First-principles data

Compound; Functional; Remark; Result
CCHO* → CCO* + H* on Ru(10-15); optB88-vdW//rev-vdW-DF2; the same calculation in rev-vdW-DF2 missed its lab check; activation barrier from the adsorbed reactant 0.85 eV
reaction Al(N(CH3)2)(CH3)2* → Al(CH3)2* + N(CH3)2* on Mo(110); optB88-vdW//rev-vdW-DF2; the same calculation in rev-vdW-DF2 missed its lab check; "activation barrier from the adsorbed reactant 0.43 eV; energy of the transition state relative to the gas-phase reactant -1.98 eV"